Se8 Ta2 W1 Zr1 (No. 187)
functional: vdW-DF3-opt1
density of states within about 0.4 eV of the Fermi level: 0.463 states/eV per atom